First-principles data

Compound & Symmetry & Theory & Enthalpy of formation [eV per atom] \\
\hline
Tl$_2$CeP$_2$S$_7$ & P2$_1$/c, No. 14 & r²SCAN, corrected for spin-orbit coupling & -0.88 \\
spinel ZnSc$_2$S$_4$ & - & vdW-DF-cx & -1.68 \\
CsGeB$_3$O$_7$ & Pna2$_1$, No. 33 & r²SCANh & -2.42 \\
TlGaTe$_2$ & I4/mcm, No. 140 & vdW-DF2 & -0.39 \\